crystal  symmetry  case  theory  result
Al4Ir5Ge  No. 123  -  PBEsol  softest optical mode frequency at q = 0 (negative if unstable) 33.68 1/cm
FePdOTe  No. 129  at 3 GPa  PBEsol+SOC  magnetic moment 0.8 μ_B/atom
PtRb2Se2  No. 71  under biaxial strain of +2.4% in the (100) plane  PET-OMat-S (machine-learned potential)  ΔE vs. the undeformed cell 5.220 meV atom⁻¹; average in-plane stress (tensile positive) 1.095 GPa
Zr2SnN  R3m  -  HSE06  V/N 17 Å3/atom